DFT results

| compound | system | method | remark | result |
|---|---|---|---|---|
| amorphous In-Ga oxide (In:Ga = 1:5) | Ga atom (neighbours O at 1.84, 1.85 and 1.88 Å; H at 1.66 Å; nearest metal Ga at 3.10 Å; 1.66 Å from the defect) at an O vacancy holding one H (charge +1; as H on metal; the missing O was bonded to 3 Ga; nearest metals Ga at 1.7 Å, Ga at 2.1 Å, Ga at 2.2 Å, Ga at 3.4 Å and Ga at 3.6 Å) | DFT (r2SCAN) | such values missed their lab check; a learned potential made the glass; the structure isn't a minimum in HSE06 | quadrupole coupling C_Q of ⁷¹Ga -16.3 MHz; field-gradient asymmetry η 0.68 |
| β-ZrF₄(100) slab | ligand transfer F* + HCOOH → HCOO* + HF, which hands HCOO to a top Zr atom (originally bonded to 6 F), 1.54 nm² cell | r2SCAN+rVV10 | - | zero-point correction to the adsorption energy before reaction 0.08 eV |
| R3m InGaZnO₄ with 11.1% of the Zn atoms replaced by La (1.4×10²¹ cm⁻³) | crystal with Ga and Zn in separate layers, periodic array of neutral dopants, at the undoped r2SCAN lattice, no spin-orbit coupling | DFT (r2SCAN) | the same calculation in HSE06 missed its lab check | calculated change in the band gap on doping (between the host-like band edges) 0.218 eV |
| bare W(110) | band of the Mo-C stretch of C bonded to Mo and O (mixed with the skeletal bend at C bonded to Mo and O; 2 modes per cell) at the reacting site after the step Mo(CO)6 → Mo(CO)5* + CO*, 1.1 nm² cell | rev-vdW-DF2 | the product may have lower forms | mean length of the stretching bonds 2.053 Å |